1. a shorted capacitor of polar (Pca21) HfO2 (001) between Mo(110) electrodes, 8 cation planes thick, bcc Mo strained to fit the film, abrupt single-domain model, polarization counted from cubic fluorite, with 1/2 O added and 1/2 H added for each outermost cation at its top interface: TASK on r2SCAN+rVV10 geometries (remark: not checked against measurements) interface-averaged electron Schottky barrier in the up-polarized state minus that in the down-polarized state -0.42 eV
2. a-Ga-Zn-O (cation ratio Ga:Zn = 1:5), O atom (bonded to 1 Ga and 2 Zn; 2.85 Å from the defect) at interstitial H (charge -1; as H on metal; nearest metals Zn at 1.6 Å, Zn at 1.7 Å, Zn at 2.8 Å, Zn at 3.1 Å and Zn at 3.2 Å): LAK on r2SCAN geometries (remark: such values missed their lab check; a learned potential made the glass; usually not the lowest form at this charge; includes a lasting rearrangement of the glass) nuclear quadrupole coupling constant C_Q of ¹⁷O 3.25 MHz
3. amorphous In-Ga-Zn-O (In:Ga:Zn = 2:1:3), O atom (bonded to 2 In and 1 Zn; to 2 In and 2 Zn without the defect; 2.03 Å from the defect) at interstitial H (charge +1; as a hydroxyl; nearest metals Zn at 2.2 Å, Zn at 2.4 Å, Zn at 2.4 Å, Zn at 2.5 Å and Zn at 3.2 Å): HSE06 on r2SCAN geometries (remark: such values missed their lab check; a learned potential made the glass; includes a lasting rearrangement of the glass) nuclear quadrupole coupling constant C_Q of ¹⁷O 4.52 MHz
4. ScAl [Pm-3m], Ru migration by the vacancy mechanism, on Al's site, paired with a vacancy of Al: RPBE on r2SCAN geometries (remark: not checked against measurements) impurity–vacancy binding energy (positive if attractive) 0.12 eV